DFT results

rev-vdW-DF2//r2SCAN+rVV10 predicts that the reaction Mo(PhEt)2 → C16H19Mo* + H* (by C-H scission, on the surface's metal atoms; Mo(PhEt)2 = bis(ethylbenzene)molybdenum) at a full inhibitor layer of bis(dimethylamino)dimethylsilane (bound by SiMe2(NMe2)2 → SiC4H12N* + C2H6N*; 1.1 per nm²), less one molecule per cell, on clean TiN(100) (surface cell area 1.78 nm²) (remark: not checked against measurements; a structure isn't fully relaxed; from a constrained structure, not a true saddle) has a saddle-point energy relative to the isolated reactants of 0.31 eV and a ΔETS, inhibited minus uninhibited surface, each at its best site of 0.13 eV.
RPBE on r2SCAN geometries gives migration of the Ti interstitial in cubic HfN (hafnium nitride) (space group Fm-3m, No. 225) (remark: not checked against measurements) a barrier to long-range 3D migration of 0.76 eV and a solution energy at the highest saddle point, relative to bulk Ti of 9.60 eV.
B2GP-PLYP-D3(BJ)//ωB97X-D3(BJ) predicts that gaseous MoCp (name: (cyclopentadienyl)molybdenum) (remark: this method's mean absolute error is over its lab check's limit) has an ionization energy (adiabatic) of 5.63 eV.
HSE06 on r2SCAN+rVV10 geometries gives ZrO2 in the polar orthorhombic Pca2₁ phase with Sr on 6.25% of the cation sublattice, layered by filling adjacent cation planes ⊥ b in turn, and charge-compensating vacancies on 3.12% of O sites (stress: 0, cell: Zr30Sr2O62, polarization reversal path: lowest found without constraints, formula units switched: 32) (remark: not checked against measurements) an activation barrier for ferroelectric switching of 57.1 meV per formula unit.
DFT-PBEsol gives the band of the Al-N stretch of NH2 bonded to Al (mixed with the motion of the slab's own bonds; one mode per cell) at the reacting site after the step N-H* + MoO2Cl2 → N-MoO2Cl* + HCl on AlN(10-10) with all Al on-top sites singly occupied by NH2 and all N on-top sites by H (0.9 nm² surface cell) (remark: not checked against measurements; the product may have lower forms) an infrared intensity I⊥ (per cell, field perpendicular to the surface plane) of 16 km/mol.
transition-state theory with Eckart tunneling on ωB97M-V//ωB97X-D3(BJ) gives MoCl4 + CH3OH → MoH(CH3O)Cl4 (gas phase, oxidative addition) (remark: this method missed its lab check on rates; needs a change of spin, so may be far slower; may be far slower at low pressure; a path in another spin may be far faster) a log₁₀ k∞ at 100 °C (singlet PES, k∞ in cm³ molec⁻¹ s⁻¹) of -44.7, a log₁₀ k∞ at 200 °C (singlet PES, k∞ in cm³ molec⁻¹ s⁻¹) of -38.3, a log₁₀ k∞ at 300 °C (singlet PES, k∞ in cm³ molec⁻¹ s⁻¹) of -34.1 and a log₁₀ k∞ at 400 °C (singlet PES, k∞ in cm³ molec⁻¹ s⁻¹) of -31.1.
r2SCAN+rVV10 gives perovskite BaZrO3 ((001) film at +1% biaxial strain, space group Fmmm, pseudocubic axes a ≤ b) (remark: not checked against measurements; its symmetry isn't settled) a lattice parameter along the a axis of 4.236 angstrom, a b-axis lattice constant of 4.236 angstrom, a lattice constant c of 4.171 angstrom, a V_cell/Z of 74.84 Å³ and a mean octahedron–anion–octahedron bond angle of 176.5 degrees.
r2SCAN-D4//ωB97X-D3(BJ) gives gaseous GaH(OMe)2 (name: hydridodimethoxogallium) (remark: not checked against measurements) a vertical IP of 9.27 eV, an adiabatic ionisation energy to the rearranged cation of 8.71 eV, an adiabatic electron affinity of 0.52 eV and a negative-ion vertical detachment energy of 1.58 eV.
optB88-vdW//rev-vdW-DF2 predicts that the reaction 5 Ni(tmeda)Cl2(g) + 3 AlI3(g) → Ni5Al3(s) + 4 tmeda(g) + 2 C2H2(g) + 2 HCN(g) + 9/2 I2(g) + 10 HCl(g) (tmeda: tetramethylethylenediamine) (remark: this method missed its lab check, putting depositions too far uphill) has a reaction energy from total electronic energies of 17.60 eV, a Gibbs free energy of reaction at 200 °C and 1 bar partial pressure of each gas of 5.11 eV, a Gibbs free energy of reaction at 300 °C and 1 bar partial pressure of each gas of 2.90 eV and a Gibbs free energy of reaction at 400 °C and 1 bar partial pressure of each gas of 0.70 eV.
transition-state theory on HSE06-D3(BJ)//r2SCAN+rVV10 predicts that the reaction O-H* + HfCp2Cl2 → O-Hf(C5H5)2Cl* + HCl (HfCp2Cl2 = dichlorobis(cyclopentadienyl)hafnium) on β-Si3N4(0001) with mixed OH/NH termination (6.0 and 6.0 groups per nm², respectively) (1.50 nm² supercell, gas pressure 10 Pa) (remark: r2SCAN+rVV10 missed its lab check on sticking probabilities; the saddle may be that of another motion; the slab has a lower form) has an Arrhenius activation energy at 250 °C, relative to the adsorbed state of 0.80 eV, a lg(k/s⁻¹) for the reaction starting from the adsorbed state, 250 °C of 5.2, a base-10 logarithm of the reverse rate coefficient in s⁻¹ at 250 °C of 9.0 and a log10 of the fraction of impinging molecules that react at 250 °C of -5.1.
DFT-PBEsol gives the band of the antisymmetric Si-C stretch of CH3 bonded to Si (mixed with the rock of CH3 bonded to Si; 2 modes per cell) at the reacting site after the step Si-H* + SiMe3(NMe2) → Si-SiMe3* + HNMe2 on H-terminated 4H-SiC(0001) (one H per surface Si atom) (1.0 nm² surface cell) (remark: the product may have lower forms) an average length of the bonds undergoing the stretching vibration of 1.885 angstrom.
TASK predicts that hexagonal Ru2B3 (space group P63/mmc, No. 194) (remark: not checked against measurements) has a combined area of the spin-up and spin-down Fermi surfaces of 20.9 Å⁻², an average Fermi velocity of 7.65 ×10⁵ m/s and a Fermi-level DOS per atom of 0.179 states/(eV atom).
RPBE-D3//r2SCAN+rVV10 gives SiH4 on Si(100)-(2×1) with each dimer atom capped by a single Cl (undissociated, 0.85 molecules/nm²) (remark: not checked against measurements) an Ead (negative values indicate attraction to the surface) of -0.14 eV.
DFT (r2SCAN) predicts that a substitutional nitrogen impurity (N_O) in an amorphous oxide of Ga and Zn in the atomic ratio 1:1 (3-fold O site, pre-defect distances 1.84/1.89 Å to Ga and 1.91 Å to Zn) (remark: a learned potential made the glass; not checked against measurements, and a related check on crystals missed; the RPA puts such levels lower in energy; one site in one model) has a trap depth Ec − Et (−1/+1) of 1.10 eV.
PBEsol on rescaled r2SCAN geometries predicts that the Zr-C pair (Zr on Cu's site and interstitial C) in Cu (space group Fm-3m) (108-site supercell, 4.10 Å apart, sharing 1 host neighbour, C beside 6 Cu) (remark: not checked against measurements) has a binding energy (positive for attraction) of -0.015 eV.
optB88-vdW//rev-vdW-DF2 predicts that Al(CH3)ClI* → Al(CH3)Cl* + I* on the Al-terminated θ-CuAl2(001) surface (remark: this method puts whole depositions too far uphill) has a ΔE_rxn (species adsorbed separately) of 0.07 eV.
r2SCAN with semicore states gives the 12 In atoms in amorphous 1:4:1 indium-gallium-zinc oxide (defect-free, melt-quenched sample 1) (remark: such values missed their lab check, which had only other elements; a learned potential made the glass) an all-site mean magnitude of C_Q (e²qQ/h) for ¹¹⁵In of 234 MHz, a mean absolute ¹¹⁵In quadrupolar coupling constant C_Q over the 7 sites coordinated by 5 O atoms of 240 MHz and a mean absolute ¹¹⁵In quadrupolar coupling constant C_Q over the 5 sites coordinated by 6 O atoms of 225 MHz.
rev-vdW-DF2 gives the reaction BH2* → BH* + H* on Mo(111) a breaking B-H bond distance at the TS of 1.82 angstrom, an imaginary frequency of the transition state (magnitude, rigid slab) of 560 1/cm, a transition-state net Bader charge of the adsorbate of -0.96 e and a change in forward activation energy on including zero-point energy of -0.09 eV.
harmonic transition-state theory on RPBE//rev-vdW-DF2 gives the decomposition of SiClF2* into SiClF* and F* over the Mo/Si-terminated (110) facet of MoSi2 in its tetragonal phase a decadic logarithm of the forward rate coefficient in s⁻¹ at 200 °C of 4.8, a decadic logarithm of the forward rate coefficient in s⁻¹ at 300 °C of 6.2, a decadic logarithm of the forward rate coefficient in s⁻¹ at 400 °C of 7.2 and a log10 kb (s⁻¹ per site, unit coverages) at 300 °C of 11.0.
PBEsol ΔSCF on r2SCAN geometries gives an As–F defect pair (As_{N}–F_{N}) in GaN (gallium nitride) (charge +2, atom: As with 4 Ga at 2.23 to 2.28 Å, part of the defect) (remark: such values missed their lab check) an As 3d core-level shift with respect to As_Ga in the +2 charge state of -3.76 eV.
rev-vdW-DF2//r2SCAN+rVV10 gives restructured a-Al2O3 with OH groups after adsorption of 3.6 HF molecules per nm² (1.11 nm² supercell) (remark: a rebuilt layer, which a real surface needn't reach; one patch of a glass that a learned potential made) a ΔE_vac vs. the unmodified surface (referenced to the potential deep in the slab) of 0.18 eV.
harmonic transition-state theory on optB88-vdW//rev-vdW-DF2 predicts that the reaction Al(C2H5)2(Cp)* → Al(C2H5)2* + (Cp)* on Al-terminated γ-TiAl(110) (remark: the same calculation in rev-vdW-DF2 missed its lab check on barriers; no saddle was found on the path; a reactant or product has no intact minimum; further bonds break past the saddle) has a decadic logarithm of the forward rate coefficient in s⁻¹ at 200 °C of 10.9, a decadic logarithm of the forward rate coefficient in s⁻¹ at 300 °C of 11.4, a decadic logarithm of the forward rate coefficient in s⁻¹ at 400 °C of 11.8 and a base-10 logarithm of the reactive sticking coefficient at 300 °C of 0.0.
DFT (r2SCAN) gives an O atom (neighbours Ga at 1.90 Å (which has 4 O), Ga at 1.95 Å (4 O), Zn at 2.11 Å (4 O), In at 2.27 Å (6 O)) in a-InGaZnO4 at a low density of 5.24 g/cm³ (defect-free, melt-quenched sample 6) (remark: not checked against measurements; a learned potential made the glass) an initial-state chemical shift of the O 1s binding energy from its mean in the defect-free film of 0.87 eV.
r2SCAN+rVV10 gives an unsupported 8-cation-layer (101) slab cleaved from ferroelectric o-Hf0.5Zr0.5O2 (Pca21) (c-axis polarization, alternating hafnium and zirconium planes, uptake of 1 H2O per face, negative face gaining 1 H⁺ from the positive face, both per 37 Å² cell) (remark: not checked against measurements) an effective coordination number CN_eff for cation plane 1, starting from the surface with positive polarization charge of 5.2, an effective coordination number CN_eff for cation plane 2, starting from the surface with positive polarization charge of 6.7, an effective coordination number CN_eff for cation plane 3, starting from the surface with positive polarization charge of 6.8, an effective coordination number CN_eff for cation plane 4, starting from the surface with positive polarization charge of 6.7, an effective coordination number CN_eff for cation plane 5, starting from the surface with positive polarization charge of 6.8 and an effective coordination number CN_eff for cation plane 6, starting from the surface with positive polarization charge of 6.8.